DFT results

- orthorhombic Mg2Co3In (space group Cmmm), fixed Mg2Rh3In cell: HSE (remark: doubtful: the run may have ended in a false, metastable or unconverged electronic or spin state; without LO-TO splitting) ω_max(Γ) 386 cm-1
- monoclinic ordered As2Se1.5Te1.5 (space group Cm): rVV10 (remark: without LO-TO splitting) ω_max(Γ) 211 cm-1
- cubic Ba2ZnSeO6 (space group Fm-3m), ε_biax = +2.4% in the (001) plane: vdW-DF3-opt1 (remark: without LO-TO splitting) ω_max(Γ) 598 cm-1
- PbGe3Si (space group Imm2), +3% uniaxial strain along [010]: PET-MAD-S 1.6 (machine-learned potential) (remark: without LO-TO splitting) ω_max(Γ) 433 cm-1
- trigonal Ge3S2Se3Te (space group P3m1), fixed Hf3S2Se3Te cell: rVV10 (remark: without LO-TO splitting) ω_max(Γ) 293 cm-1
- tetragonal Ta3ZrW2 (space group P4/mmm), ε = +3% along [001], all other strain components zero: GGA-PBEsol (remark: without LO-TO splitting) ω_max(Γ) 179 cm-1
- cubic HfRhIrSn (space group F-43m): HISS (remark: without LO-TO splitting) ω_max(Γ) 167 cm-1
- trigonal BaGaPO (space group P3m1): r²SCAN (remark: without LO-TO splitting) ω_max(Γ) 568 cm-1